{"compound": "4H-carborundum", "method": "MACE-MPA-0 (machine-learned potential)", "energy relative to the P3m1 phase [meV/atom]": 1.40}